DFT results

trigonal BaAt2 [P-3m1]; PET-MAD-S 1.6+D3(BJ) (machine-learned potential); elastic constant C44 5.38 GPa; Poisson's ratio (Voigt–Reuss–Hill average) 0.329
triclinic C4H8N10O8 [P-1]; DD-r2SCANH; calculated minimum direct band gap 5.426 eV
tetragonal Ca2HfO4 [I4/mmm]; evGW0@r2SCAN; calculated minimum direct band gap 5.781 eV
tetragonal V5RhSi2 [P-4m2]; SCAN; mean density of states in a window of roughly ±0.2 eV centred on EF 0.659 states/eV per atom
cubic Mn [Im-3m], at a pressure of 10 GPa; PBEsol+SOC (remark: doubtful); magnetization M 0.54 μB/atom
rhombohedral ordered Hg0.4Mg0.6S0.8Se0.2 [R3m], strained +1.5% in shear between [11-20] and [0001]; GGA-PBEsol; CBM effective mass 0.10 m_0
orthorhombic Ba2SnTeS6 [Pmn21]; AM05 (remark: doubtful); CBM effective mass 0.64 m_0
rhombohedral VCoNiSi3 [R3m], [1-100] axis strained uniaxially by +2.25%; r2SCAN meta-GGA (remark: doubtful: the gap is so narrow that the bands may be crossed or inverted); calculated VBM–CBM gap 0.06 eV
tetragonal V2N [P42/mnm]; HSE06 hybrid DFT; volume per atom 10.3 Å³/atom
Sr2AlTaO6 [P4/mmm], started as P4/mmm (form 1); RS-DDH; calculated minimum direct band gap 4.976 eV
monoclinic LaBiO4 [C2/c]; MACE-MPA-0 (machine-learned potential); volume per atom 15.3 Å³/atom
trigonal CaScAg2Ge2 [P-3m1]; GGA-PBEsol; mean density of states in a window of roughly ±0.2 eV centred on EF 0.390 states/eV per atom
orthorhombic Ag3SCl2 [Immm]; MGGAC; calculated VBM–CBM gap 0.00 eV
tetragonal TaAsSe [P4/nmm]; GGA-PBEsol; mean density of states in a window of roughly ±0.2 eV centred on EF 0.714 states/eV per atom
tetragonal ordered Mg0.5Cd0.25Zn0.25Te [I-42m], (001) biaxial strain, ε = -1%; PET-MAD-S 1.6+D3(BJ) (machine-learned potential); E_strain 0.903 meV per atom; average in-plane stress (tensile positive) -0.441 GPa
monoclinic CoCr2Se4 [C2/m]; HSE06 hybrid DFT; magnetization M 1.00 μB/atom
cubic NiO2 [Fm-3m]; RPA@r2SCAN; total energy with respect to the P-3m1 structure 472.8 meV per atom
rhombohedral ordered Ga0.6Al0.4P0.8As0.2 [R3m]; GGA-PBEsol; calculated minimum direct band gap 1.399 eV
tetragonal AgCu3Zn4 [P4/mmm]; GGA-PBEsol; volume per atom 13.1 Å³/atom
cubic Zr4IrRh3As4 [P-43m]; HSE06 hybrid DFT; CBM effective mass 0.94 m_0
tetragonal Co4CuSn5 [P4/mmm]; r2SCAN meta-GGA (remark: doubtful); volume per atom 16.2 Å³/atom
rhombohedral ordered Mo1.5W1.5Sn [R-3]; HSE06 hybrid DFT; mean density of states in a window of roughly ±0.4 eV centred on EF 0.438 states/eV per atom
Ca3Zn2As4 [C2/m]; r2SCAN meta-GGA; mean density of states in a window of roughly ±0.2 eV centred on EF 0.091 states/eV per atom; VRH shear modulus G 35.13 GPa; Young's modulus E in the Hill approximation 87.48 GPa; Poisson's ratio (Voigt–Reuss–Hill average) 0.245; longitudinal wave velocity of the polycrystalline aggregate 4.768 km/s; vt (polycrystal) 2.771 km/s
orthorhombic Ta2OsIr2NiZn2 [C222], at a pressure of 10 GPa; r2SCAN meta-GGA; a 5.765 Å; unit cell dimension b 17.22 Å; lattice parameter c 6.760 Å; calculated density 16.71 g/cm3; mean nearest-neighbor separation 2.621 Å; shortest Zn nearest-neighbour distance 2.604 Å